| crystal | case | theory | core-level Ir 4f7/2 binding energy (from the Fermi level, calibrated to one measured line) [eV] | core-level Ir 4f7/2 binding-energy shift (relative to the substrate's own line) [eV] |
|---|---|---|---|---|
| bare Ir(111) | surface Ir atom (bonded to 9 Ir, and to C of the adsorbate; 0.1 Å above the adsorbate-free surface's top heavy atom; one of 2 alike) beside intact adsorbed C2H4, coverage 0.98 per nm² | PBEsol ΔSCF on r²SCAN+rVV10 geometries | 60.44 | -0.36 |